Relaxed structures from a DFT study of these cases:
- an O vacancy with added F near the interface of Al2SiO5 on GaN(0001)
- an O vacancy near the interface of Al2SiO5 on GaN(0001)

They can include metastable forms and reference structures, such as a clean host or a free molecule. Learned potentials proposed many of the starting structures, and made any amorphous part.

A periodic cell (Al30FGa75H4N75O76Si15, net moment 1 μB), relaxed in r2SCAN:
276
Lattice="11.4785 0 0 -0.4415 11.47 0 0.5053 -0.5656 23.5528" pbc="T T T"
N 3.579 0.921 0.046
N 0.449 1.64 0.114
N 2.69 3.953 0.078
N 8.067 5.553 0.058
N 10.289 7.848 0.066
N 0.999 10.126 0.065
N 9.38 10.875 0.07
N 4.95 6.273 0.333
Ga 8.463 0.74 0.479
Ga 5.378 1.482 0.503
Ga 7.561 3.729 0.539
Ga 4.468 4.434 0.644
Ga 1.418 5.287 0.639
Ga 9.866 6.016 0.637
Ga 6.759 6.86 0.627
Ga 3.574 7.578 0.588
Ga 5.875 9.839 0.561
Ga 2.81 10.571 0.625
Ga 2.223 2.185 0.701
Ga 10.682 3.012 0.651
Ga 0.584 8.325 0.675
Ga 8.932 9.089 0.702
Ga -0.337 11.363 0.747
N 8.469 0.692 2.467
N 5.394 1.44 2.484
N 7.591 3.743 2.51
N 5.852 9.878 2.525
N 2.287 2.189 2.626
N 10.684 2.983 2.599
N 4.498 4.482 2.598
N 1.426 5.292 2.591
N 9.816 6.045 2.583
N 6.729 6.816 2.584
N 3.607 7.57 2.566
N 0.559 8.329 2.602
N 8.941 9.101 2.622
N 2.757 10.617 2.575
N -0.35 11.367 2.658
Ga 6.718 0.187 3.171
Ga 3.641 0.928 3.213
Ga 8.906 2.469 3.173
Ga 5.837 3.216 3.181
Ga 2.733 3.988 3.226
Ga 11.136 4.767 3.221
Ga 8.042 5.52 3.194
Ga 4.946 6.286 3.183
Ga 10.266 7.823 3.24
Ga 7.159 8.599 3.217
Ga 4.086 9.35 3.198
Ga 9.341 10.898 3.228
Ga 0.52 1.697 3.257
Ga 1.872 7.056 3.256
Ga 1.002 10.11 3.257
N 6.719 0.18 5.13
N 8.918 2.461 5.128
N 5.832 3.225 5.133
N 8.042 5.523 5.144
N 4.944 6.29 5.136
N 3.629 0.929 5.167
N 0.534 1.693 5.201
N 2.736 3.985 5.172
N 11.138 4.76 5.164
N 1.865 7.061 5.19
N 10.264 7.832 5.181
N 7.155 8.594 5.16
N 4.073 9.351 5.154
N 0.988 10.118 5.197
N 9.358 10.89 5.17
Ga 11.569 -0.092 5.837
Ga 8.479 0.69 5.8
Ga 5.392 1.449 5.79
Ga 2.306 2.204 5.827
Ga 10.681 2.974 5.791
Ga 7.597 3.733 5.774
Ga 4.507 4.507 5.78
Ga 1.425 5.271 5.806
Ga 9.813 6.039 5.782
Ga 6.705 6.8 5.775
Ga 3.64 7.566 5.808
Ga 0.552 8.341 5.84
Ga 8.922 9.102 5.803
Ga 5.831 9.868 5.8
Ga 2.754 10.617 5.835
N 8.492 0.687 7.745
N 5.383 1.456 7.734
N 10.688 2.971 7.737
N 7.598 3.73 7.72
N 4.498 4.51 7.728
N 1.429 5.276 7.742
N 9.825 6.042 7.719
N 6.699 6.799 7.718
N 3.636 7.56 7.749
N 8.925 9.098 7.748
N 5.825 9.868 7.748
N 11.564 -0.101 7.797
N 2.302 2.2 7.79
N 0.565 8.356 7.786
N 2.746 10.611 7.795
Ga 8.045 5.533 8.308
Ga 6.718 0.192 8.363
Ga 3.641 0.918 8.42
Ga 0.515 1.692 8.4
Ga 8.929 2.47 8.386
Ga 5.819 3.247 8.362
Ga 2.742 4.008 8.397
Ga 11.147 4.756 8.353
Ga 4.94 6.282 8.404
Ga 1.879 7.053 8.408
Ga 10.268 7.83 8.366
Ga 7.154 8.579 8.37
Ga 4.071 9.322 8.434
Ga 9.345 10.87 8.431
Ga 0.986 10.133 8.485
N 8.065 5.547 10.227
N 6.716 0.217 10.287
N 8.934 2.484 10.345
N 5.811 3.267 10.303
N 11.157 4.75 10.287
N 1.876 7.045 10.338
N 10.296 7.829 10.295
N 7.147 8.568 10.303
N 3.645 0.909 10.389
N 0.496 1.687 10.358
N 2.724 4.013 10.357
N 4.935 6.263 10.357
N 4.075 9.288 10.38
N 9.308 10.861 10.399
N 0.978 10.164 10.498
Ga 9.834 6.048 10.82
Ga 5.414 1.469 10.936
Ga 2.285 2.206 10.868
Ga 7.591 3.799 10.858
Ga 6.715 6.78 10.889
Ga 5.845 9.873 10.917
Ga 8.447 0.703 10.995
Ga 10.689 3.01 10.974
Ga 4.489 4.51 11.022
Ga 1.399 5.29 11.002
Ga 0.568 8.317 10.967
Ga 8.907 9.027 11.018
Ga 11.481 -0.071 11.059
Ga 3.623 7.515 11.117
Ga 2.818 10.579 11.116
H 9.04 8.759 12.514
O 9.804 5.755 12.644
O 6.111 10.289 12.627
O 2.243 2.099 12.721
O 7.577 3.847 12.712
O 6.858 6.432 12.677
O 5.501 1.818 12.793
O 0.903 8.162 12.785
O 11.089 0.354 12.91
O 8.382 1.063 12.872
O 11.079 3.149 12.854
O 4.172 4.151 12.871
O 1.096 5.428 12.885
O 3.516 7.038 12.879
O 3.337 10.331 12.864
Al 7.151 2.261 13.418
Al 0.619 1.789 13.465
Al 8.237 5.458 13.471
Al 3.885 2.231 13.562
Al 11.013 4.803 13.568
Al 2.089 6.631 13.779
Al 9.54 0.176 13.962
Si 6.486 10.059 14.14
Si 0.544 8.822 14.222
O 8.172 10.08 14.153
Al 6.368 7.027 14.299
Si 2.894 10.761 14.341
Si 4.275 4.754 14.399
O 1.337 10.216 14.417
O 3.524 0.853 14.55
O 8.142 6.986 14.64
O 10.496 8.884 14.577
O 9.134 4.462 14.658
O 5.97 8.632 14.677
O 5.558 5.579 14.823
O 2.941 5.494 15.041
Al 8.843 8.59 14.961
O 0.793 1.71 15.122
O 7.243 2.404 15.093
O 4.101 3.237 15.082
O 1.173 7.556 15.117
O 6.475 -0.275 15.163
O 11.342 5.219 15.351
O 9.799 0.729 15.561
O 3.56 10.249 15.811
Si 9.88 4.716 16.041
Al 0.954 0.762 16.488
Al 0.133 6.733 16.475
Al 5.591 -0.347 16.638
Si 6.715 2.41 16.566
O 8.619 9.043 16.584
Al 3.555 2.426 16.695
O 5.314 1.543 16.813
O 9.915 3.397 16.938
O 1.849 3.481 16.871
Al 2.779 5.051 16.862
O 9.71 6.126 16.884
O 0.694 10.519 16.854
Al 9.557 1.648 16.973
O 2.645 0.93 17.115
O 6.665 3.886 17.167
Al 2.623 10.637 17.325
O 1.513 6.167 17.441
O 3.92 6.666 17.49
O 6.765 6.82 17.505
O 11.179 8.083 17.527
O 7.8 1.599 17.559
O 4.038 3.938 17.65
O 6.53 10.143 17.804
O 11.329 1.381 17.909
Si 0.401 9.403 18.01
Si 8.131 9.655 17.957
Al 8.463 6.748 18.13
Al 0.892 2.988 18.247
Si 5.358 6.971 18.239
O 2.052 9.06 18.17
O 4.175 10.831 18.186
O 9.347 -0.415 18.405
Al 2.485 7.337 18.395
Al 5.567 4.076 18.473
O 8.332 8.362 18.971
O 4.974 8.281 19.116
O 11.4 4.1 19.183
O 8.858 5.314 19.208
Al 5.375 10.033 19.176
Al 10.756 0.126 19.259
F 2.097 2.373 19.264
O 5.436 5.656 19.305
O 11.325 10.21 19.259
Al 7.536 1.804 19.404
O 9.197 2.546 19.468
Si 9.82 4.096 19.58
O 6.193 2.937 19.653
O 2.225 6.946 20.017
O 7.067 0.197 20.057
O 10.68 0.908 20.916
Al 5.634 5.982 21.023
O 5.368 9.973 21.03
O 10.123 3.887 21.26
O 2.365 4.702 21.29
O 9.437 7.257 21.301
O 6.364 7.519 21.299
O 8.052 9.875 21.332
O 1.773 -0.347 21.363
O 7.656 2.183 21.357
O 4.571 2.463 21.423
O 2.937 9.032 21.392
Al 9.442 2.204 21.501
O 1.309 2.609 21.549
Si 6.149 2.955 21.537
O 0.41 6.073 21.482
Si 2.414 6.326 21.486
O 0.251 8.664 21.46
Si 6.75 10.799 21.461
Al 0.448 4.245 21.606
O 4.101 6.645 21.587
Al 7.974 8.145 21.578
Al 4.601 8.451 21.629
O 6.315 4.572 21.66
Al 0.794 0.981 21.803
Al 3.023 3.15 21.763
Si 1.533 9.608 21.843
Si 10.915 7.324 21.868
H 4.031 0.37 22.578
H 8.589 5.021 22.591
H 9.901 10.241 22.603
N 7.17 -0.341 23.238
N 9.465 1.951 23.413
N 6.29 2.688 23.441
N 2.323 6.519 23.383
N 11.673 4.202 23.545
N 7.75 8.045 23.532
N 4.636 8.748 23.531

A periodic cell (Al30FGa75H4N75O76Si15, net moment 1 μB), relaxed in r2SCAN:
276
Lattice="11.4785 0 0 -0.4415 11.47 0 0.5053 -0.5656 23.5528" pbc="T T T"
N 3.614 0.929 0.011
N 11.195 4.738 0
N 7.258 8.618 0.035
N 1.014 10.142 0.033
N 0.476 1.666 0.056
N 8.097 5.564 0.088
N 10.302 7.853 0.071
N 9.399 10.88 0.072
N 2.753 3.997 0.314
Ga 8.473 0.733 0.495
Ga 5.406 1.507 0.504
Ga 3.656 7.545 0.535
Ga 2.256 2.172 0.641
Ga 7.61 3.742 0.565
Ga 4.582 4.548 0.608
Ga 1.416 5.336 0.633
Ga 9.887 6.02 0.635
Ga 6.723 6.846 0.629
Ga 5.862 9.838 0.554
Ga 2.839 10.558 0.584
Ga 10.697 3 0.662
Ga 0.604 8.342 0.658
Ga 8.952 9.091 0.721
Ga -0.314 11.379 0.719
N 8.487 0.695 2.479
N 5.413 1.454 2.481
N 7.622 3.748 2.529
N 3.633 7.569 2.535
N 5.862 9.886 2.525
N 2.774 10.625 2.548
N 2.308 2.196 2.589
N 10.705 2.982 2.603
N 4.541 4.512 2.58
N 1.442 5.301 2.59
N 9.842 6.047 2.585
N 6.743 6.82 2.587
N 0.58 8.339 2.591
N 8.964 9.107 2.638
N -0.329 11.382 2.634
Ga 6.731 0.191 3.169
Ga 3.66 0.932 3.191
Ga 0.549 1.705 3.248
Ga 8.927 2.47 3.186
Ga 5.857 3.232 3.175
Ga 2.771 3.999 3.194
Ga 11.156 4.77 3.223
Ga 8.061 5.534 3.195
Ga 4.967 6.306 3.185
Ga 1.904 7.071 3.239
Ga 10.291 7.826 3.239
Ga 7.173 8.603 3.209
Ga 4.096 9.349 3.177
Ga 1.023 10.121 3.238
Ga 9.366 10.904 3.227
N 6.733 0.187 5.132
N 8.937 2.467 5.139
N 5.849 3.233 5.131
N 8.06 5.53 5.15
N 4.961 6.299 5.14
N 4.085 9.357 5.142
N 3.643 0.936 5.151
N 0.554 1.699 5.195
N 2.756 3.991 5.153
N 11.157 4.763 5.166
N 1.882 7.066 5.182
N 10.281 7.835 5.184
N 7.171 8.6 5.16
N 1.002 10.125 5.185
N 9.378 10.896 5.172
Ga 11.587 -0.086 5.833
Ga 8.495 0.693 5.799
Ga 5.403 1.457 5.783
Ga 2.326 2.212 5.817
Ga 10.702 2.98 5.793
Ga 7.612 3.741 5.775
Ga 4.523 4.515 5.774
Ga 1.446 5.274 5.799
Ga 9.83 6.042 5.784
Ga 6.722 6.807 5.777
Ga 3.656 7.574 5.801
Ga 0.569 8.346 5.833
Ga 8.937 9.105 5.802
Ga 5.843 9.872 5.791
Ga 2.769 10.624 5.822
N 8.505 0.69 7.747
N 5.388 1.462 7.731
N 10.704 2.978 7.742
N 7.608 3.735 7.727
N 4.51 4.514 7.725
N 1.444 5.276 7.745
N 9.838 6.04 7.725
N 6.712 6.802 7.727
N 3.651 7.565 7.744
N 5.836 9.872 7.743
N 11.575 -0.095 7.797
N 2.314 2.204 7.787
N 0.575 8.359 7.784
N 8.938 9.097 7.755
N 2.755 10.617 7.786
Ga 8.058 5.536 8.316
Ga 6.724 0.198 8.351
Ga 3.648 0.92 8.422
Ga 0.53 1.697 8.4
Ga 8.942 2.475 8.381
Ga 5.827 3.25 8.366
Ga 2.761 4.007 8.398
Ga 11.16 4.762 8.364
Ga 4.95 6.283 8.405
Ga 1.897 7.059 8.397
Ga 10.28 7.826 8.369
Ga 7.161 8.585 8.371
Ga 4.08 9.329 8.426
Ga 9.356 10.871 8.432
Ga 0.997 10.138 8.477
N 8.075 5.548 10.242
N 6.716 0.227 10.273
N 8.948 2.491 10.341
N 5.814 3.266 10.311
N 11.169 4.757 10.313
N 1.897 7.055 10.329
N 10.306 7.813 10.305
N 7.147 8.572 10.314
N 3.64 0.907 10.398
N 0.503 1.691 10.362
N 2.744 4.005 10.364
N 4.938 6.259 10.361
N 4.08 9.296 10.372
N 9.312 10.859 10.412
N 0.98 10.167 10.492
Ga 5.409 1.467 10.944
Ga 2.288 2.205 10.891
Ga 7.596 3.793 10.859
Ga 9.831 6.04 10.862
Ga 6.716 6.778 10.893
Ga 5.846 9.887 10.91
Ga 8.441 0.716 10.975
Ga 10.698 3.007 10.98
Ga 1.435 5.299 10.969
Ga 0.58 8.319 10.951
Ga 8.914 9.019 11.014
Ga 11.489 -0.065 11.058
Ga 4.502 4.509 11.055
Ga 3.642 7.527 11.117
Ga 2.82 10.574 11.121
H 9.035 8.668 12.496
O 5.99 10.376 12.618
O 2.215 2.109 12.748
O 7.566 3.827 12.707
O 9.783 5.682 12.709
O 6.82 6.395 12.678
O 8.346 1.086 12.848
O 5.458 1.818 12.799
O 0.918 8.16 12.766
O 11.082 0.37 12.913
O 11.081 3.159 12.884
O 4.157 4.154 12.915
O 1.176 5.446 12.868
O 3.558 7.072 12.89
O 3.276 10.27 12.877
Al 7.105 2.262 13.426
Al 0.604 1.788 13.514
Al 11.126 4.831 13.497
Al 8.178 5.427 13.511
Al 3.855 2.217 13.605
Al 2.141 6.658 13.79
Al 9.498 0.17 13.894
O 8.117 10.085 14.024
Si 6.428 10.08 14.105
Si 0.517 8.806 14.195
Al 6.318 7.026 14.281
O 1.294 10.198 14.443
Si 2.859 10.725 14.353
O 3.471 0.815 14.542
Si 4.263 4.729 14.457
O 10.463 8.866 14.509
O 8.096 7.019 14.623
O 5.919 8.641 14.609
O 8.755 4.463 14.87
O 5.549 5.568 14.853
Al 8.798 8.618 14.863
O 7.087 2.402 15.102
O 4.035 3.216 15.132
O 2.945 5.521 15.09
O 1.136 7.533 15.092
O 6.455 -0.285 15.179
O 0.757 1.768 15.193
O 11.189 5.231 15.279
O 9.73 0.72 15.483
O 3.528 10.237 15.835
Si 9.752 4.734 16.035
Al 11.553 6.747 16.444
O 8.572 9.193 16.441
Al 1.016 0.781 16.525
Si 6.663 2.437 16.603
Al 5.567 -0.349 16.654
O 10.104 3.34 16.844
O 5.273 1.557 16.878
Al 3.553 2.47 16.854
Al 2.796 5.109 16.934
O 0.699 10.544 16.873
Al 9.472 1.351 17.022
O 1.827 3.522 17.006
O 9.673 6.097 16.954
O 2.66 0.942 17.181
O 6.703 3.878 17.287
O 1.457 6.194 17.418
O 11.126 8.123 17.442
Al 2.619 10.627 17.367
O 7.753 1.58 17.55
O 4.103 4.046 17.613
Al 0.253 3.22 17.682
O 3.881 6.694 17.693
O 6.688 6.791 17.756
O 6.504 10.135 17.782
O 11.298 1.374 17.879
Si 8.113 9.695 17.85
Si 0.351 9.411 17.993
O 9.355 -0.296 18.227
Al 8.419 6.741 18.232
O 1.99 9.064 18.214
O 4.171 10.81 18.211
Si 5.299 6.928 18.545
Al 2.387 7.34 18.458
Al 5.582 4.123 18.587
O 8.42 8.445 18.852
O 11.301 4.108 19.111
Al 5.411 10.091 19.227
O 11.217 10.183 19.236
Al 10.728 0.141 19.253
O 8.824 5.33 19.288
O 4.957 8.323 19.334
Al 7.489 1.767 19.41
F 3.106 2.461 19.363
O 9.127 2.569 19.465
O 5.354 5.602 19.567
O 6.098 2.823 19.695
Si 9.765 4.105 19.655
O 7.085 0.105 19.977
O 2.088 6.91 20.056
O 10.635 0.879 20.907
Al 2.991 3.073 20.916
O 5.346 10.048 21.095
O 1.732 -0.366 21.303
O 1.301 2.561 21.293
O 10.134 3.825 21.287
O 9.412 7.296 21.307
O 6.365 7.498 21.349
O 2.938 9.057 21.337
O 8.043 9.861 21.338
O 7.638 2.008 21.356
O 2.35 4.664 21.356
O 0.257 8.632 21.449
Al 9.417 2.159 21.522
O 6.741 4.509 21.508
Al 5.677 5.879 21.521
O 0.317 6.007 21.5
Si 2.433 6.308 21.503
O 4.057 6.673 21.523
Al 4.616 8.436 21.494
Si 6.76 10.812 21.479
O 4.554 2.816 21.632
Si 6.227 2.985 21.569
Al 0.459 4.212 21.646
Al 7.947 8.14 21.677
Al 0.781 0.973 21.76
Si 1.532 9.595 21.806
Si 10.896 7.306 21.866
H 4.077 0.354 22.544
H 8.564 5.009 22.62
H 9.903 10.235 22.606
N 7.194 -0.331 23.255
N 9.485 1.941 23.426
N 2.328 6.522 23.374
N 6.353 2.709 23.451
N 5.505 5.736 23.54
N 4.643 8.742 23.482

A periodic cell (Al30FGa75H4N75O76Si15, net moment 1 μB), relaxed in r2SCAN:
276
Lattice="11.4785 0 0 -0.4415 11.47 0 0.5053 -0.5656 23.5528" pbc="T T T"
N 0.507 1.674 0.048
N 2.754 3.956 0.006
N 11.221 4.742 0.002
N 7.264 8.579 0.031
N 1.032 10.142 0.04
N 3.623 0.896 0.091
N 8.096 5.541 0.067
N 10.311 7.851 0.075
N 9.42 10.869 0.081
N 4.977 6.28 0.378
Ga 8.501 0.726 0.502
Ga 5.417 1.458 0.53
Ga 7.605 3.711 0.559
Ga 4.5 4.43 0.64
Ga 1.493 5.28 0.599
Ga 9.909 6.003 0.63
Ga 3.601 7.588 0.586
Ga 5.908 9.837 0.584
Ga 2.836 10.569 0.63
Ga 2.293 2.216 0.655
Ga 10.726 2.999 0.657
Ga 6.785 6.834 0.67
Ga 0.601 8.351 0.688
Ga 8.962 9.088 0.72
Ga -0.293 11.397 0.711
N 8.499 0.685 2.486
N 5.43 1.426 2.514
N 7.631 3.74 2.534
N 5.88 9.872 2.543
N 2.317 2.196 2.605
N 10.717 2.977 2.602
N 4.526 4.479 2.611
N 1.462 5.292 2.575
N 9.848 6.041 2.58
N 6.763 6.807 2.618
N 3.636 7.575 2.571
N 0.579 8.338 2.614
N 8.967 9.1 2.638
N 2.781 10.611 2.582
N -0.318 11.378 2.633
Ga 6.749 0.179 3.19
Ga 3.664 0.93 3.202
Ga 0.56 1.7 3.247
Ga 8.94 2.465 3.183
Ga 5.867 3.215 3.18
Ga 2.761 3.988 3.218
Ga 11.177 4.766 3.208
Ga 8.079 5.512 3.208
Ga 4.969 6.281 3.187
Ga 1.897 7.055 3.244
Ga 10.291 7.818 3.243
Ga 7.186 8.595 3.231
Ga 4.11 9.349 3.207
Ga 9.379 10.899 3.227
Ga 1.024 10.118 3.255
N 6.743 0.175 5.148
N 8.943 2.459 5.139
N 5.856 3.226 5.139
N 4.965 6.293 5.145
N 3.648 0.931 5.164
N 0.556 1.692 5.196
N 2.755 3.987 5.173
N 11.161 4.76 5.159
N 8.066 5.522 5.159
N 1.884 7.063 5.189
N 10.282 7.829 5.188
N 7.176 8.594 5.176
N 4.093 9.354 5.163
N 1.005 10.123 5.199
N 9.383 10.888 5.174
Ga 11.588 -0.089 5.836
Ga 8.503 0.688 5.803
Ga 5.411 1.45 5.783
Ga 2.325 2.205 5.816
Ga 10.706 2.977 5.786
Ga 7.618 3.731 5.777
Ga 4.528 4.507 5.773
Ga 1.444 5.272 5.801
Ga 9.836 6.035 5.785
Ga 6.726 6.799 5.78
Ga 3.658 7.569 5.805
Ga 0.57 8.343 5.834
Ga 8.943 9.1 5.808
Ga 5.849 9.866 5.811
Ga 2.772 10.621 5.83
N 5.395 1.458 7.73
N 10.703 2.975 7.738
N 7.613 3.731 7.727
N 4.511 4.513 7.726
N 1.439 5.28 7.746
N 9.837 6.038 7.726
N 6.714 6.8 7.729
N 3.65 7.57 7.75
N 11.572 -0.097 7.8
N 8.506 0.687 7.751
N 2.311 2.201 7.781
N 0.573 8.36 7.785
N 8.937 9.093 7.759
N 5.834 9.867 7.762
N 2.756 10.616 7.794
Ga 8.057 5.532 8.315
Ga 6.728 0.195 8.357
Ga 3.652 0.926 8.407
Ga 0.528 1.695 8.393
Ga 8.944 2.472 8.382
Ga 5.832 3.246 8.356
Ga 2.755 4.005 8.379
Ga 11.156 4.758 8.357
Ga 4.95 6.286 8.396
Ga 1.894 7.062 8.393
Ga 10.281 7.823 8.369
Ga 7.163 8.581 8.378
Ga 4.075 9.332 8.443
Ga 9.353 10.867 8.433
Ga 0.997 10.139 8.475
N 8.067 5.544 10.241
N 6.718 0.222 10.281
N 8.947 2.488 10.345
N 5.817 3.264 10.298
N 2.731 4.006 10.342
N 11.161 4.751 10.305
N 4.933 6.273 10.349
N 1.891 7.061 10.325
N 10.306 7.809 10.305
N 7.145 8.572 10.32
N 3.647 0.927 10.371
N 0.5 1.688 10.357
N 4.064 9.311 10.402
N 9.301 10.855 10.407
N 0.979 10.173 10.49
Ga 5.415 1.469 10.932
Ga 2.286 2.206 10.866
Ga 7.593 3.788 10.864
Ga 1.426 5.302 10.942
Ga 9.825 6.035 10.852
Ga 6.712 6.779 10.89
Ga 5.845 9.886 10.918
Ga 11.478 -0.071 11.041
Ga 8.44 0.717 10.985
Ga 10.699 3.003 10.974
Ga 4.498 4.515 11
Ga 0.577 8.325 10.951
Ga 8.914 9.017 11.018
Ga 3.633 7.528 11.114
Ga 2.809 10.615 11.114
H 9.06 8.663 12.496
O 5.959 10.342 12.636
O 2.237 2.048 12.734
O 7.55 3.822 12.712
O 9.767 5.65 12.693
O 6.816 6.407 12.676
O 5.47 1.806 12.795
O 4.149 4.189 12.832
O 1.146 5.474 12.828
O 0.925 8.209 12.769
O 11.055 0.355 12.882
O 8.331 1.087 12.858
O 11.105 3.144 12.883
O 3.532 7.112 12.894
O 3.272 10.639 12.895
Al 0.601 1.742 13.489
Al 3.874 2.23 13.528
Al 7.108 2.269 13.469
Al 11.125 4.825 13.473
Al 8.165 5.435 13.493
Al 2.109 6.667 13.77
Al 9.49 0.166 13.895
O 8.116 10.077 14.003
Si 6.432 10.065 14.114
Si 0.529 8.84 14.208
Al 6.343 7.046 14.289
Si 4.255 4.771 14.374
Si 2.845 10.859 14.413
O 10.475 8.946 14.524
O 1.337 10.213 14.463
O 8.125 7.051 14.593
O 5.907 8.642 14.642
O 3.476 0.976 14.75
O 5.506 5.624 14.825
O 8.641 4.498 14.897
Al 8.816 8.643 14.869
O 4.151 3.237 14.996
O 2.867 5.439 14.993
O 0.767 1.555 15.138
O 1.11 7.533 15.081
O 6.485 -0.313 15.208
O 7.088 2.407 15.154
O 11.11 5.243 15.236
O 9.655 0.729 15.482
O 3.533 10.29 15.836
Si 9.694 4.732 16.016
Al 11.516 6.735 16.436
O 8.503 9.206 16.439
Al 3.678 2.189 16.454
Al 1.015 0.85 16.63
Si 6.635 2.43 16.655
Al 5.157 11.064 16.682
O 5.308 1.425 16.843
O 9.975 3.334 16.836
O 1.457 3.509 16.797
Al 2.582 4.891 16.799
O 0.707 10.577 16.917
Al 9.427 1.333 17.032
O 9.661 6.075 16.971
O 2.666 0.954 17.282
O 3.815 3.738 17.427
O 6.371 3.805 17.384
O 1.416 6.148 17.378
O 11.082 8.139 17.393
Al 2.586 10.606 17.377
O 3.851 6.537 17.453
O 6.734 6.783 17.515
O 7.752 1.64 17.627
Al 11.551 3.249 17.719
O 11.236 1.39 17.91
Si 8.118 9.686 17.878
O 6.51 10.173 17.887
Si 0.345 9.39 17.987
O 9.362 -0.321 18.227
Al 8.394 6.72 18.187
Si 5.295 6.79 18.199
O 1.981 8.989 18.156
O 4.143 10.716 18.21
Al 2.443 7.249 18.364
Al 5.105 3.826 18.668
O 8.386 8.405 18.85
O 11.258 4.253 19.09
O 4.909 8.113 19.086
Al 5.289 9.804 19.129
O 11.208 10.16 19.238
Al 10.712 0.125 19.288
O 8.738 5.36 19.345
O 5.343 5.535 19.289
Al 7.563 1.928 19.492
O 9.213 2.632 19.476
Si 9.763 4.19 19.703
O 6.084 2.8 19.765
F 3.699 3.584 19.869
O 2.209 6.891 20.001
O 7.504 0.351 20.288
O 10.694 0.928 20.915
O 5.502 9.968 20.923
Al 5.537 5.947 20.987
O 1.756 -0.363 21.29
O 1.449 2.585 21.271
O 10.212 3.89 21.308
O 9.457 7.234 21.31
O 6.385 7.436 21.285
O 2.992 9.097 21.341
O 7.732 2.512 21.424
O 8.127 9.753 21.375
Al 9.47 2.218 21.544
O 2.334 4.738 21.508
O 0.415 6.074 21.499
Si 2.39 6.356 21.513
O 0.297 8.647 21.45
Si 6.89 10.761 21.475
Si 6.104 2.866 21.625
Al 3.208 3.16 21.556
Al 0.549 4.229 21.644
O 4.07 6.708 21.59
Al 4.633 8.474 21.637
Al 0.864 1.021 21.738
O 4.648 2.094 21.656
O 5.894 4.484 21.746
Al 7.976 8.051 21.674
Si 1.567 9.618 21.817
Si 10.935 7.327 21.878
H 4.129 0.419 22.624
H 8.617 5.002 22.6
H 9.916 10.229 22.614
N 7.225 -0.379 23.253
N 9.507 1.929 23.44
N 2.337 6.566 23.417
N 6.346 2.662 23.528
N 4.675 8.762 23.524
